Computed values

magnesium cobalt pyrophosphate (space group P-1, No. 2) by r²SCAN+U -> stiffness coefficient c<sub>45</sub> -12.3 GPa, stiffness coefficient c<sub>46</sub> 1.4 GPa, stiffness coefficient c<sub>56</sub> -0.6 GPa